Computed values

Crystal, Space group, Case, Theory, Theoretical band gap [eV]
ordered ZnSe0.2Te0.8, "I-4, #82", -, HSE06, 2.1
Ti3Ru5Al2, "P4/mmm, #123", constrained to the Ti3Co5Al2 lattice, PBEsol, 0.0